{"compound": "Cu4InAu3Sn4", "space_group": "I-42m", "method": "SevenNet-0 (machine-learned potential)", "G_VRH [GPa]": 12.24, "VRH Young's modulus [GPa]": 34.91, "highest zone-center phonon frequency of the computed cell [cm^-1]": 184.2, "mixing enthalpy with respect to P42/mmc CuInSn and P42/mmc CuAuSn [meV per atom]": 12.33, "Poisson's ratio from the Hill-averaged bulk and shear moduli": 0.426, "polycrystalline longitudinal elastic wave velocity vl [km/s]": 3.120}
{"compound": "Rb2ThPbSeS3", "space_group": "Pm", "method": "PBEsol", "G_VRH [GPa]": 20.80, "VRH Young's modulus [GPa]": 52.71, "Poisson's ratio from the Hill-averaged bulk and shear moduli": 0.267, "polycrystalline longitudinal elastic wave velocity vl [km/s]": 3.478, "transverse wave speed cT in a polycrystalline solid [km/s]": 1.960}